{"compound": "wurtzite ZnO", "space_group": "P63mc", "system": "N on O's site next to N on O's site, charge +1, spin 1/2, about C1 symmetry, nucleus: N with 1 N at 1.18 Å and 2 Zn at 2.10 to 2.16 Å, part of the defect and with the most spin", "method": "hybrid DFT (HSE06)", "remark": "this charge is never the stable one", "net p spin on the atom (in its PAW sphere) [electrons]": 0.293}
{"compound": "sapphire (Al2O3)", "system": "Mg-on-Al substitution neighboring an interstitial H atom, charge +2, spin 1, about C1 symmetry, nucleus: O with 3 Al at 1.90 to 1.99 Å, with the most spin", "method": "hybrid DFT (HSE06)", "net p spin on the atom (in its PAW sphere) [electrons]": 0.654}
{"compound": "hafnium zirconium oxide HfZrO4", "space_group": "Pc", "system": "Hf vacancy, polar orthorhombic phase, Hf and Zr in alternate (001) planes, charge -1, spin 1/2, about C1 symmetry, nucleus: O with 1 O at 1.32 Å, 1 Hf at 2.26 Å and 1 Zr at 2.42 Å, 1.32 Å from the atom with the most spin", "method": "hybrid DFT (HSE06)", "remark": "the state is in doubt", "net p spin on the atom (in its PAW sphere) [electrons]": 0.269}
{"compound": "BN", "space_group": "F-43m", "system": "C on N's site, charge 0, spin 1/2, about C3v symmetry, nucleus: N with 4 B at 1.56 to 1.59 Å, 2.5 Å from the atom with the most spin, mean of 3 alike", "method": "hybrid DFT (HSE06)", "net p spin on the atom (in its PAW sphere) [electrons]": 0.040}
{"compound": "monoclinic O2Zr", "space_group": "P2_1/c", "system": "Fe-on-Zr substitution, charge +2, spin 3, about C1 symmetry, nucleus: O with 1 Fe at 1.94 Å and 3 Zr at 2.26 to 2.73 Å, 1.94 Å from the atom with the most spin", "method": "hybrid DFT (HSE06)", "net p spin on the atom (in its PAW sphere) [electrons]": 0.122}
{"compound": "β-Ga2O3", "space_group": "C2/m", "system": "Co-on-Ga substitution, charge +1, spin 1/2, on the Ga site with 6 O at a mean 2.00 Å, about Cs symmetry, nucleus: O with 1 Co at 1.90 Å and 3 Ga at 1.90 to 2.13 Å, 1.9 Å from the atom with the most spin", "method": "hybrid DFT (HSE06)", "net p spin on the atom (in its PAW sphere) [electrons]": -0.032}
{"compound": "zinc-blende AsGa", "system": "N-on-As substitution neighboring an As vacancy, charge 0, spin 1/2, about C1 symmetry, nucleus: N with 4 Ga at 2.04 to 2.07 Å, part of the defect, 2.07 Å from the atom with the most spin", "method": "hybrid DFT (HSE06)", "remark": "this charge is never the stable one", "net p spin on the atom (in its PAW sphere) [electrons]": 0.045}
{"compound": "alpha-GaN", "system": "As-on-N substitution, charge +1, spin 1/2, about C1 symmetry, nucleus: N with 4 Ga at 1.91 to 1.97 Å, 3.23 Å from the atom with the most spin", "method": "hybrid DFT (HSE06)", "net p spin on the atom (in its PAW sphere) [electrons]": 0.073}
{"compound": "α-quartz O2Si", "space_group": "P3_221", "system": "Sc-on-Si substitution, charge +1, spin 1, about C1 symmetry, nucleus: O with 2 Si at 1.62 Å, 5.2 Å from the atom with the most spin", "method": "hybrid DFT (HSE06)", "remark": "a lower, rearranged state exists", "net p spin on the atom (in its PAW sphere) [electrons]": 0.095}
{"compound": "β-N4Si3", "space_group": "P6_3/m", "system": "Mg-on-Si substitution neighboring a N vacancy, charge -2, spin 1/2, on the N site with 3 Si at a mean 1.73 Å, about Cs symmetry, nucleus: N with 3 Si at 1.72 to 1.77 Å, 3.59 Å from the atom with the most spin, mean of 2 alike", "method": "hybrid DFT (HSE06)", "net p spin on the atom (in its PAW sphere) [electrons]": 0.008}
{"compound": "monoclinic HfO2", "space_group": "P21/c", "system": "B on Hf's site, charge 0, spin 1/2, about C1 symmetry, nucleus: O with 3 Hf at 2.11 to 2.23 Å and 1 O at 2.19 Å, with the most spin", "method": "hybrid DFT (HSE06)", "net p spin on the atom (in its PAW sphere) [electrons]": 0.554}
{"compound": "indium gallium zinc oxide InGaZnO4", "space_group": "P2/m", "system": "interstitial H atom neighboring an O self-interstitial, Ga and Zn ordered in rows, charge 0, spin 1/2, about C1 symmetry, nucleus: O with 1 Ga at 1.84 Å and 2 Zn at 1.95 to 2.02 Å, 2.33 Å from the atom with the most spin", "method": "hybrid DFT (HSE06)", "remark": "this charge is never the stable one", "net p spin on the atom (in its PAW sphere) [electrons]": 0.166}
{"compound": "sinoite (N2OSi2)", "system": "Ge-on-Si substitution, charge -1, spin 1/2, about C1 symmetry, nucleus: O with 1 Si at 1.61 Å and 1 Ge at 1.89 Å, 1.89 Å from the atom with the most spin", "method": "hybrid DFT (HSE06)", "remark": "this charge is never the stable one", "net p spin on the atom (in its PAW sphere) [electrons]": 0.138}
{"compound": "wurtzite AlN", "space_group": "P63mc", "system": "interstitial N, charge +2, spin 1/2, about C1 symmetry, nucleus: N with 4 Al at 1.82 to 1.91 Å, 3.64 Å from the atom with the most spin", "method": "hybrid DFT (HSE06)", "net p spin on the atom (in its PAW sphere) [electrons]": 0.019}
{"compound": "anatase TiO2", "space_group": "I41/amd", "system": "Sn on Ti's site, charge +1, spin 1/2, about C2v symmetry, nucleus: O with 2 Ti at 2.13 Å and 1 Sn at 2.19 Å, with the most spin", "method": "hybrid DFT (HSE06)", "net p spin on the atom (in its PAW sphere) [electrons]": 0.701}
{"compound": "magnesium oxide MgO", "space_group": "Fm-3m", "system": "O self-interstitial, charge -1, spin 1/2, about D3d symmetry, nucleus: O with 3 Mg at 1.85 Å and 1 O at 1.88 Å, part of the defect and with the most spin, mean of 2 alike", "method": "hybrid DFT (HSE06)", "remark": "this charge is never the stable one", "net p spin on the atom (in its PAW sphere) [electrons]": 0.400}